HSE06-D3(BJ)//r²SCAN+rVV10 predicts that the reaction C3H3N2* + H* → imidazole at a full inhibitor layer of imidazole (bound by imidazole + OH* → C3H3N2* + H2O; 3.3 per nm²) on amorphous HfO2 with 6.7 OH per nm² (1.19 nm² cell) (remark: r2SCAN+rVV10 missed its lab check on layers' densities and losses; one patch of a glass that a learned potential made; other bonds change too) has a reaction energy to the adsorbed products of -0.14 eV, a reaction energy ΔE, products fully separated of 1.92 eV and a by-product desorption energy of 2.06 eV.
transition-state theory on ωB97M-V//r²SCAN+rVV10 predicts that the reaction O-H* + Ru(C6H6)(chd) → O-Ru(C6H6)(chd·H)* (Ru(C6H6)(chd) = (benzene)(1,3-cyclohexadiene)ruthenium) on β-Si3N4(0001) with 6.0 OH and 6.0 NH per nm² (1.50 nm² cell, gas at 10 Pa) (remark: r2SCAN+rVV10 missed its lab check on sticking probabilities; a lower path may exist; the product can fall back, so it assumes a further step that takes 1 s; the saddle may be that of another motion; the slab has a lower form) has a log10 of the net rate per site in s⁻¹ at 150 °C, ignoring competing reactions of -13.1, a log10 of the net rate per site in s⁻¹ at 250 °C, ignoring competing reactions of -13.5, a log10 of the net rate per site in s⁻¹ at 350 °C, ignoring competing reactions of -13.7 and a log10 of the net rate per site in s⁻¹ at 450 °C, ignoring competing reactions of -13.9.
transition-state theory on optB88-vdW//r²SCAN+rVV10 predicts that the reaction Ru(cymene)(chd) → Ru(cymene)* + chd (with further changes of bonds; Ru(cymene)(chd) = (1,3-cyclohexadiene)(p-cymene)ruthenium) on TiN(111) + 1 ML O (next-layer N sites) + 1/3 ML H (on O) (in-plane cell area 0.93 nm², pressure of the gas 10 Pa) (remark: not checked against measurements; other bonds change too; with estimated vibrations) has a −k_B d ln k_des/d(1/T) of the gaseous product at 250 °C of 0.70 eV and a decadic logarithm of the rate constant for release of the gaseous product from the surface in s⁻¹ at 250 °C of 6.6.
transition-state theory on HSE06-D3(BJ)//r²SCAN+rVV10 predicts that HfCl4 adsorbed on a full inhibitor layer of (dimethylamino)trimethylsilane (bound by SiMe3(NMe2) + H* → SiC3H9* + C2H7N; 2.5 per nm²), less one molecule per cell, on α-cristobalite SiO2(101) with 4.9 single silanols per nm² (1.63 nm² cell, gas at 10 Pa) (remark: not checked against measurements; with estimated vibrations) has a log10 θ_eq of the intact molecule at 250 °C, neglecting reactions of -2.1.